First-principles data

TaNbSb2O10 [Pm], +0.75% biaxial strain in the (100) plane
functional: PET-OMAD-S (machine-learned potential)
volume per atom: 14 Å³ per atom

Cd5Se2Te3 [I-4m2], at 2 GPa
functional: PBEsol
CBM effective mass: 0.06 mₑ